Calculated properties

When WMoIrCu intermetallic (Pmm2) (at 10 GPa) is calculated with DFT-PBEsol, the N(E) within ~0.2 eV of EF is 0.648 states/eV per atom and the mean magnitude of the group velocity on the Fermi surface is 4.212 10⁵ m/s.
When Cu2GeTe3 (Immm) is calculated with DFT-HSE06, the computed Eg is 0.00 eV.
When L21 Co2MnGe (-1.5% biaxial strain in the (001) plane) is calculated with DFT-r2SCAN, the volume is 11.3 A^3/atom.
We ran DFT-HSE06 on Mo2WN (molybdenum tungsten nitride) (P63/mmc) (remark: doubtful: it includes the strain energy of another functional's geometry) and found that its ΔEf is 0.08 eV/atom.
When CdSbO2F (P21/m) (+2% uniaxial strain along [010]) is calculated with rev-vdW-DF2, the computed Eg is 2.20 eV.
When InAl2Sb3 (Imm2) (+2.25% shear strain between [010] and [100]) is calculated with DFT-PBEsol, the computed direct gap Eg,dir is 0.757 eV.
We ran HSE06+BSE on W2Ca6N6O (R-3) and found that its binding energy of the lowest Q = 0 exciton is 0.444 eV and its photon energy of the first optically allowed exciton resonance is 2.095 eV.
We ran DFT-HSE06 on CaSiN2 (P4/nmm) and found that its computed Eg is 1.61 eV. In experiments on CaSiN2 (orthorhombic, Pbca), the optical gap is 4.16 eV (approximate value, diffuse reflection spectrum).
When Mg2Sb2O7 (P-1) is calculated with DFT-r2SCAN (remark: doubtful), the effective mass of electrons is 0.36 m0.
We ran DFT-r2SCAN on Cs2H2Te (C2/c) (+2% biaxial strain in the (010) plane, other dimensions held) and found that its effective mass of electrons is 0.59 m0.
We ran DFT-HSE06 on Ti2InC (titanium indium carbide) (R3m) (remark: doubtful: it includes the strain energy of another functional's geometry) and found that its ΔEf is -0.79 eV/atom.
We ran DFT-PBEsol on W2Se (C2/m) and found that its calculated density is 14.06 g cm⁻³, its mean nearest-neighbour distance is 2.612 Å, its a-axis length is 13.00 Å, its length of lattice vector b is 3.197 Å, its cell length c is 10.15 Å and its lattice angle β of the conventional cell is 90.93 °.
When MgCoIrSn intermetallic (F-43m) (+3% biaxial strain in the (110) plane, other dimensions held) is calculated with WC, the N(E) within ~0.2 eV of EF is 0.491 states/eV per atom, the mean magnitude of the group velocity on the Fermi surface is 4.059 10⁵ m/s, the spin polarisation of the electronic states near the Fermi level is 42.82 % and the highest spin magnetic moment among all atomic sites is 0.476 μ_B.
We ran DFT-PBEsol on Au5InS4 (gold indium sulfide) (P-1) and found that its ΔEf is -0.07 eV/atom.
We ran N12-SX on CaBaGeS4 (P21/m) (-3% uniaxial strain along [100]) and found that its computed Eg is 3.67 eV.
We ran DFT-r2SCAN on TlCs2PO4 (Imm2) and found that its ΔEf is -2.15 eV/atom.